First-principles data

AsSe$_{4}$Sn$_{5}$ in I4/m, #87 by r2SCAN+rVV10 → compression modulus 57 GPa
Ag$_{3}$BiS$_{6}$Y$_{2}$ in C2/m, #12 by r2SCAN → compression modulus 68 GPa
La$_{2}$O$_{4}$SiTe in Pbcm, #57 by r2SCAN → compression modulus 108 GPa
AuBa$_{2}$Ge in Cmcm, #63 by r2SCAN → compression modulus 26 GPa
NiSc$_{6}$Zn$_{5}$ in Cmmm, #65 by r2SCAN → compression modulus 87 GPa
K2NiF4-type CoLa$_{2}$O$_{4}$ by r2SCAN+U → compression modulus 153 GPa
BaBi$_{2}$O$_{5}$ in Cmcm, #63 by r2SCAN → compression modulus 99 GPa
NZn$_{2}$Zr$_{4}$ in Fd$\bar{3}$m, #227 by r2SCAN → compression modulus 136 GPa
Ag$_{2}$AlCaS$_{4}$ in I$\bar{4}$2m, #121 by r2SCAN → compression modulus 59 GPa
β′-MoO$_{3}$ by r2SCAN → compression modulus 34 GPa
ordered Ba$_{0.5}$Sr$_{0.5}$S in R$\bar{3}$m, #166 by r2SCAN+rVV10 → compression modulus 50 GPa
CaY$_{5}$Zn$_{6}$ in Cmmm, #65 by r2SCAN → compression modulus 60 GPa